Simulation summary

an O vacancy near the interface of amorphous Al2O3 on ZnO(11-20), 3.8 Å into the ZnO from interface 1, at a site bonded to 4 Zn; hybrid DFT (HSE06) (remark: one site in one model; this method missed its lab check); +2/0 CTL relative to the ZnO VBM: 1.72 eV; conduction band minimum of ZnO minus the (+2/0) charge transition level: 0.81 eV; (+2/0) charge transition level above the VBM of amorphous Al2O3: 1.47 eV; thermodynamic transition level (+2/0), energy below the conduction band minimum of amorphous Al2O3: 3.97 eV